Computed values

HfPd9Zn2 (#123), Ga on the Zn site, 1 out of 4 by r2SCAN => lattice constant a 3.927 Å, lattice constant c 11.68 Å, mean distance from the doped site to its 12 nearest neighbours 2.757 Å, change in volume per atom 0.137 %
Nb6Si5 (#15) by r2SCAN => lattice constant a 9.475 Å, lattice constant b 16.79 Å, lattice constant c 5.197 Å